Computed values

Q: What does r2SCAN+rVV10 give for NaAg2Bi3ZrS8 (space group C2/m, monoclinic) (remark: doubtful: it includes the strain energy of another functional's geometry)?
A: The E_mix (ref. Ag3Bi3ZrS8 and Na3Bi3ZrS8, both R-3m) is 4.456 meV atom⁻¹.